Simulation summary

r2SCAN+U run on manganese(II) molybdate [C2/c, no. 15] finished: magnetization M = 0.21 Bohr magnetons per atom
r2SCAN meta-GGA run on PbZrO4 [P2/c, no. 13] finished: magnetization M = 0.00 Bohr magnetons per atom
r2SCAN+rVV10 run on Sc2SiSe [I41/amd, no. 141] finished: magnetization M = 0.00 Bohr magnetons per atom
r2SCAN meta-GGA run on Na4Pt3O8 [R-3m, no. 166] finished: magnetization M = 0.00 Bohr magnetons per atom